{"formula": "amorphous In-Zn mixed oxide with a molar In-to-Zn ratio of 1:2", "case": "O atom (neighbours Zn at 1.98 Å (which has 4 O), In at 2.06 Å (5 O), In at 2.10 Å (5 O); 2.53 Å from the defect) at an O vacancy (charge 0; the missing O was bonded to 2 In and 2 Zn; nearest metals In at 2.0 Å, Zn at 2.0 Å, Zn at 2.1 Å, In at 2.4 Å and Zn at 3.4 Å)", "xc": "HSE06 ΔSCF on r2SCAN geometries", "remark": "not checked against measurements; a learned potential made the glass; it may ionize in a larger cell", "XPS chemical shift ΔEb of the O 1s level relative to its mean in the defect-free film [eV]": -0.21}
{"formula": "beta-Ga2O3", "sg": "C2/m", "case": "vacancy of O, charge 0, on the O site with 3 Ga at 1.84 to 1.94 Å, atom: O with 3 Ga at 1.84 to 1.96 Å, 2.8 Å from the defect", "xc": "PBEsol ΔSCF on r2SCAN geometries", "remark": "such values missed their lab check", "O 1s BE shift referenced to the same crystallographic site in the pristine host [eV]": 0.16, "ΔEB(O 1s) relative to the perfect-crystal O site average [eV]": -0.06}
{"formula": "bare a-InGaZnO4 surface", "case": "O atom (bonded to N) of intact adsorbed N2O, coverage 0.86 × 10¹⁴ cm⁻²", "xc": "r2SCAN ΔSCF on r2SCAN+rVV10 geometries", "remark": "not checked against measurements; one small patch, and a learned potential made the glass; less sure, as electrons probably drifted into a level that the hole pulls down", "EB(O 1s) − EB(O 1s, O bonded to N in N2O gas) [eV]": -0.25, "final-state contribution to the O 1s core-level shift relative to O bonded to N in gas-phase N2O [eV]": -2.05}
{"formula": "a-HfO2-coated a-Al2O3", "case": "O atom (bonded to 1 Al at 1.70 Å and 1 Hf at 1.90 Å with an angle of 148°; 5.2 Å from the defect's centre; 0.6 Å into the amorphous Al2O3 from the interface) at interstitial H (charge -1; 0.1 Å into the amorphous HfO2 from the interface) in a stack", "xc": "PBEsol ΔSCF on HSE06 geometries", "remark": "atoms' shifts narrowly missed their lab check; one small model of the interface; includes a wider rearrangement of the stack", "O 1s CLS vs. the same atom with the defect absent [eV]": -0.81, "ΔEB^initial(O 1s) vs. the same atom without the defect [eV]": -0.77, "core-hole screening contribution to the O 1s shift with respect to the same atom in the absence of the defect [eV]": -0.04}
{"formula": "a-In2O3", "case": "O atom (neighbours In at 2.01 Å (which has 6 O), In at 2.08 Å (5 O), In at 2.10 Å (5 O); 2.43 Å from the defect) at interstitial H (charge -1; as H on metal; nearest metals In at 1.8 Å, In at 1.9 Å, In at 3.2 Å, In at 3.3 Å and In at 3.4 Å)", "xc": "LAK ΔSCF on r2SCAN geometries", "remark": "not checked against measurements; a learned potential made the glass; usually not the lowest form at this charge; includes a lasting rearrangement of the glass; without the cell's charged background, about 0.2 eV higher per unit of positive charge", "XPS chemical shift ΔEb of the O 1s level relative to its mean in the defect-free film [eV]": -0.58}
{"formula": "low quartz (SiO2)", "case": "Hf atom occupying a Si lattice site, charge 0, atom: O with 2 Si at 1.62 to 1.63 Å, 3.4 Å from the defect", "xc": "r2SCAN ΔSCF", "remark": "such values missed their lab check", "O 1s XPS chemical shift relative to the defect-free host [eV]": 0.09, "O 1s initial-state CLS vs. defect-free bulk [eV]": 0.17, "screening contribution to the O 1s binding-energy shift with respect to the pristine crystal [eV]": -0.08}
{"formula": "clean α-Al2O3(0001)", "case": "O atom (bonded to H and O, and to Al of the surface) of intact adsorbed H2O2, coverage 0.73 × 10¹⁴ cm⁻²", "xc": "r2SCAN ΔSCF on r2SCAN+rVV10 geometries", "remark": "not checked against measurements; less sure, as electrons probably drifted into a level that the hole pulls down", "O 1s core-level shift (CLS) referenced to the O with H and O as bonded neighbors in isolated gas-phase H2O2 [eV]": -0.11, "final-state (screening) part of the O 1s shift (relative to O bonded to H and O in gaseous H2O2) [eV]": -1.93}
{"formula": "amorphous oxide with a metal composition of In:Ga:Zn = 2:1:1", "case": "O atom (neighbours In at 2.03 Å (which has 6 O), In at 2.06 Å (5 O), In at 2.16 Å (6 O)), defect-free, melt-quenched sample 4", "xc": "HSE06 ΔSCF on r2SCAN geometries", "remark": "not checked against measurements; a learned potential made the glass", "XPS chemical shift ΔEb of the O 1s level relative to its mean in the defect-free film [eV]": -0.42}
{"formula": "SiO2 on the polar faces of GaN", "case": "O atom (bonded to 1 Si at 1.64 Å and 2 Ga at 1.94 to 2.10 Å; 0.6 Å into the amorphous SiO2 from the interface at the Ga face (0001) of GaN) in a stack", "xc": "r2SCAN ΔSCF on HSE06 geometries", "remark": "atoms' shifts narrowly missed their lab check; one small model of the interface", "EB − ⟨EB⟩ for O 1s (average taken inside the amorphous SiO2) [eV]": -0.75}
{"formula": "amorphous oxide with a metal composition of In:Ga:Zn = 1:3:2", "case": "O atom (neighbours Ga at 1.83 Å (which has 4 O), Ga at 1.88 Å (4 O), Zn at 2.02 Å (4 O)), defect-free, melt-quenched sample 5", "xc": "LAK ΔSCF on r2SCAN geometries", "remark": "not checked against measurements; a learned potential made the glass", "XPS chemical shift ΔEb of the O 1s level relative to its mean in the defect-free film [eV]": -0.11}
{"formula": "amorphous oxide with a metal composition of In:Ga:Zn = 1:3:6", "case": "O atom (neighbours Ga at 1.82 Å (which has 4 O), Ga at 1.84 Å (4 O), Zn at 2.12 Å (4 O); 2.24 Å from the defect) at an O vacancy (charge +2; the missing O was bonded to 1 Ga and 3 Zn; nearest metals Zn at 1.9 Å, Zn at 2.4 Å, Ga at 2.8 Å, Zn at 3.0 Å and Zn at 3.1 Å)", "xc": "HSE06 ΔSCF on r2SCAN geometries", "remark": "not checked against measurements; a learned potential made the glass; without the cell's charged background, about 0.2 eV higher per unit of positive charge", "XPS chemical shift ΔEb of the O 1s level relative to its mean in the defect-free film [eV]": 0.55}
{"formula": "amorphous oxide with a metal composition of In:Ga:Zn = 2:2:1", "case": "O atom (neighbours Ga at 1.78 Å (which has 4 O), In at 2.06 Å (5 O); 2.62 Å from the defect) at interstitial H (charge -1; as H on metal; nearest metals In at 1.8 Å, In at 1.9 Å, Ga at 2.7 Å, Ga at 3.2 Å and In at 3.4 Å)", "xc": "HSE06 ΔSCF on r2SCAN geometries", "remark": "not checked against measurements; a learned potential made the glass; usually not the lowest form at this charge; without the cell's charged background, about 0.2 eV higher per unit of positive charge", "XPS chemical shift ΔEb of the O 1s level relative to its mean in the defect-free film [eV]": -0.84}
{"formula": "amorphous oxide with a metal composition of In:Ga:Zn = 10:1:1", "case": "O atom (of a hydroxyl; neighbours In at 2.11 Å (which has 6 O), In at 2.13 Å (6 O); H at 0.973 Å; 0.97 Å from the defect) at interstitial H (charge +1; as a hydroxyl; nearest metals In at 2.6 Å, In at 2.6 Å, Ga at 2.7 Å, In at 3.1 Å and Zn at 3.2 Å)", "xc": "HSE06 ΔSCF on r2SCAN geometries", "remark": "a learned potential made the glass; without the cell's charged background, about 0.2 eV higher per unit of positive charge", "XPS chemical shift ΔEb of the O 1s level relative to its mean in the defect-free film [eV]": 2.15}
{"formula": "SiO2/Si(001) (model 2)", "case": "O atom (bonded to 2 Si at 1.61 to 1.65 Å with an angle of 137°; 2.3 Å from the defect's centre; 0.3 Å into the amorphous SiO2 from the interface) at an O vacancy with added H (charge -1; 1.1 Å into the Si from the interface) in a stack", "xc": "r2SCAN ΔSCF on HSE06 geometries", "remark": "atoms' shifts narrowly missed their lab check; one small model of the interface; the passivant doesn't stay bonded at the defect", "O 1s CLS vs. the same atom with the defect absent [eV]": -0.41}
{"formula": "amorphous Al2O3 between TiN(001) electrodes with 5.2 more O per nm²", "case": "O atom (bonded to 3 Al at 1.77 to 1.90 Å; 2.4 Å from the defect's centre; 4.1 Å into the amorphous Al2O3 from the electrode's outer plane) at an O vacancy (3.8 Å into the amorphous Al2O3 from the electrode's outer plane) in a stack", "xc": "r2SCAN ΔSCF", "remark": "atoms' shifts narrowly missed their lab check; one small model of the interface; the stack has a lower, rebuilt form", "O 1s CLS vs. the same atom with the defect absent [eV]": 0.68}
{"formula": "clean Co(0001) surface", "case": "O atom (bonded to 3 Co of the surface; one of 3 alike) of reacted O3 (split into 3 × O (on Co)), coverage 1.19 × 10¹⁴ cm⁻²", "xc": "RPBE ΔSCF on r2SCAN+rVV10 geometries", "remark": "not checked against measurements; other products may be lower", "O 1s core-electron binding energy shift (ΔCEBE) from O-bound O in O3 vapor, vacuum-referenced by adding the adsorbate-free surface's work function [eV]": -7.30}
{"formula": "amorphous oxide with a metal composition of In:Ga:Zn = 1:1:4", "case": "O atom (neighbours Ga at 1.86 Å (which has 4 O), Ga at 1.91 Å (4 O), Zn at 2.06 Å (4 O)), defect-free, melt-quenched sample 3", "xc": "HSE06 ΔSCF on r2SCAN geometries", "remark": "not checked against measurements; a learned potential made the glass", "XPS chemical shift ΔEb of the O 1s level relative to its mean in the defect-free film [eV]": 0.24}
{"formula": "rutile SnO2", "case": "pair made of an In atom occupying a Sn lattice site and H at an interstitial site, charge 0, atom: O with 1 H at 0.98 Å, 2 Sn at 2.15 to 2.17 Å and 1 In at 2.29 Å, 1.0 Å from the defect", "xc": "r2SCAN ΔSCF", "remark": "such values missed their lab check", "O 1s XPS chemical shift relative to the defect-free host [eV]": 1.99, "O 1s initial-state CLS vs. defect-free bulk [eV]": 1.47, "screening contribution to the O 1s binding-energy shift with respect to the pristine crystal [eV]": 0.52}
{"formula": "SiO2/4H-SiC stack with (0001) and (000-1) interfaces", "case": "O atom (bonded to 1 C at 1.39 Å and 1 Si at 1.64 Å with an angle of 104°; bonded to the added C; 2.0 Å into the amorphous SiO2 from the interface at the C face (000-1) of 4H-SiC) at interstitial C (charge -1; spin moment 1 μB; 1.8 Å into the amorphous SiO2 from the interface at the C face (000-1) of 4H-SiC) in a stack", "xc": "r2SCAN ΔSCF on HSE06 geometries", "remark": "atoms' shifts narrowly missed their lab check; one small model of the interface; the mean of any spin-split line", "O 1s CLS vs. the same atom with the defect absent [eV]": -0.76}
{"formula": "amorphous Al2O3 on amorphous In3GaZn2O8", "case": "O atom (bonded to 1 H at 0.98 Å, 1 Zn at 1.95 Å and 1 In at 2.16 Å; bonded to the added H; 4.1 Å into the amorphous In3GaZn2O8 from the interface) at an O vacancy with added 2 H (charge +2; 6.0 Å into the amorphous In3GaZn2O8 from the interface) in a stack", "xc": "HSE06 ΔSCF", "remark": "atoms' shifts narrowly missed their lab check; one small model of the interface; includes a wider rearrangement of the stack; the passivant doesn't stay bonded at the defect", "O 1s CLS vs. the same atom with the defect absent [eV]": 2.36}
{"formula": "amorphous In-Ga mixed oxide with a molar In-to-Ga ratio of 1:5", "case": "O atom (of a hydroxyl; neighbours Ga at 1.83 Å (which has 4 O), Ga at 2.16 Å (4 O); H at 0.976 Å; 0.98 Å from the defect) at an O vacancy holding two H (charge +2; as one H on metal and a hydroxyl; the missing O was bonded to 3 Ga; nearest metals Ga at 2.0 Å, Ga at 2.2 Å, Ga at 2.6 Å, Ga at 3.2 Å and Ga at 3.4 Å)", "xc": "LAK ΔSCF on r2SCAN geometries", "remark": "a learned potential made the glass; without the cell's charged background, about 0.2 eV higher per unit of positive charge", "XPS chemical shift ΔEb of the O 1s level relative to its mean in the defect-free film [eV]": 0.91}
{"formula": "TiN(001)–monoclinic HfO2(010)–TiN(001) sandwich structure", "case": "O atom (bonded to 4 Hf at 2.13 to 2.46 Å and 1 Ti at 2.30 Å; 2.2 Å into the monoclinic HfO2(010) from the electrode's outer plane) in a stack", "xc": "r2SCAN ΔSCF", "remark": "atoms' shifts narrowly missed their lab check; one small model of the interface; the stack has a lower, rebuilt form; the shift's zero is unsure by a few tenths of an eV", "EB − ⟨EB⟩ for O 1s (average taken in monoclinic HfO2(010), 3–5.5 Å from the metal) [eV]": 0.58}
{"formula": "a-HfO2-coated a-InGaZnO4", "case": "O atom (bonded to 2 Ga at 1.86 to 1.89 Å, 1 Hf at 2.26 Å and 1 In at 2.34 Å; 3.3 Å from the defect's centre; 2.0 Å into the amorphous InGaZnO4 from the interface) at interstitial H (charge +1; 0.4 Å into the amorphous HfO2 from the interface) in a stack", "xc": "r2SCAN ΔSCF on HSE06 geometries", "remark": "atoms' shifts narrowly missed their lab check; one small model of the interface; includes a wider rearrangement of the stack", "O 1s binding energy shift relative to the average inside the defect-free amorphous InGaZnO4 [eV]": 0.81}
{"formula": "amorphous HfO2 film on a monolayer of MoS2", "case": "O atom (bonded to 4 Hf at 2.09 to 2.43 Å; 2.6 Å from the defect's centre; 3.0 Å into the amorphous HfO2 from the interface) at an O dangling bond (backed by two Hf) (charge -1; 1.2 Å into the amorphous HfO2 from the interface) in a stack", "xc": "HSE06 ΔSCF on HSE06+D3(BJ) geometries", "remark": "atoms' shifts narrowly missed their lab check; one small model of the interface", "O 1s CLS vs. the same atom with the defect absent [eV]": -0.45}